Simulation summary

Formula, Space group, experiment, Theory, Remark, Formation energy from the elements [eV atom⁻¹]
monoclinic Al₅InN₆, C2/m, -, DFT (PBEsol), -, -0.98
rhombohedral SSeW, R3m, -, DFT (PBEsol), doubtful: it includes the strain energy of another functional's geometry, -0.74
CdZnSnO4, Imma, -, DFT-LDA, -, -1.60
rhombohedral N₂Ti₃, R3̄c, -, PET-OMat-S (machine-learned potential), -, -1.51
monoclinic sodium hydroxide, -, "NaOH (α, Cmcm): formation enthalpy -426.6 kJ/mol (298 K)", DFT (PBEsol), -, -1.35
monoclinic Bi₂Ge₂S₅, Cm, -, PET-OMat-S (machine-learned potential), -, -0.26
tetragonal Co₂HfSi, P4/mmm, -, DFT (PBEsol), -, -0.51
monoclinic As₅Ga₃In₂, C2, -, DFT (PBEsol), -, -0.26